rev-vdW-DF2//r2SCAN+rVV10 run on β-ZrF4(100) plus one ZrF4 formula unit, reaction Zr* + 4 F* + H(Me2amd)(g) → ZrF3(Me2amd)(g) + HF(g) (Me2amd = N,N'-dimethylacetamidinate) at the added Zr atom (originally bonded to 6 F), in-plane supercell area: 1.54 nm2 (remark: r2SCAN+rVV10 missed its lab check on which materials etch) finished: overall reaction energy per atom removed = 1.68 eV